{"compound": "CaSc2Zn6 intermetallic", "space_group": "P6/mmm, #191", "method": "MACE-MPA-0 (machine-learned potential)", "Hill shear modulus [GPa]": 36.56, "Young's modulus E in the Hill approximation [GPa]": 90.77, "single-crystal elastic constant C11 [GPa]": 126.0, "single-crystal elastic constant C12 [GPa]": 37.78, "single-crystal elastic constant C13 [GPa]": 33.60, "single-crystal elastic constant C33 [GPa]": 78.56}
{"compound": "CaLaGeSn", "space_group": "Amm2, #38", "method": "PET-MAD-S 1.6 (machine-learned potential)", "Hill shear modulus [GPa]": 30.14, "Young's modulus E in the Hill approximation [GPa]": 75.32, "Poisson's ratio νH in the Hill approximation": 0.249, "vL (polycrystal) [km/s]": 4.109, "transverse elastic wave velocity in the polycrystal [km/s]": 2.374, "Debye temperature from elastic wave velocities [K]": 256.1}
{"compound": "Co5Pt2 intermetallic", "space_group": "C2/m, #12", "method": "EAM (force field)", "Hill shear modulus [GPa]": 54.34, "Young's modulus E in the Hill approximation [GPa]": 149.5, "Poisson's ratio νH in the Hill approximation": 0.376, "vL (polycrystal) [km/s]": 4.490, "transverse elastic wave velocity in the polycrystal [km/s]": 2.004, "Debye temperature from elastic wave velocities [K]": 294.0}
{"compound": "ordered Sc0.25In0.75N", "space_group": "P-43m, #215", "method": "SG4", "Hill shear modulus [GPa]": 45.99, "Young's modulus E in the Hill approximation [GPa]": 124.3, "single-crystal elastic constant C11 [GPa]": 172.0, "single-crystal elastic constant C12 [GPa]": 122.6, "single-crystal elastic constant C44 [GPa]": 69.67}